NMe3 adsorbed on hydroxylated monoclinic HfO2(-111), with 2.3 terminal OH and 2.3 bridging OH per nm², molecularly adsorbed at 0.76 per nm² by ωB97M-V//r2SCAN+rVV10 (remark: not checked against measurements) → binding energy to the surface (negative if bound) -1.52 eV